amorphous Al2O3 surface with an OH density of 7.2 nm⁻², bis(ethylcyclopentadienyl)ruthenium adsorbed on a full inhibitor layer of aniline (bound by aniline + OH* → C6H6N* + H2O; 4.5 per nm²), less one molecule per cell,, 1.11 nm² supercell, gas pressure 10 Pa | transition-state theory on HSE06-D3(BJ)//r²SCAN+rVV10 (remark: not checked against measurements; crowded by its periodic images; one patch of a glass that a learned potential made; the slab has a lower form; with estimated vibrations) | common logarithm of the fraction of sites occupied by the intact molecule at equilibrium at 250 °C, disregarding reactions: -7.5
the reaction chain-C6* → 2 CCC* on Si-terminated TaSi2(10-12), chain-C6: a chain of bare carbon atoms | RPBE//rev-vdW-DF2 (remark: not checked against measurements; the surface itself rearranges) | energy change of the surface reaction, each species adsorbed on its own: -0.26 eV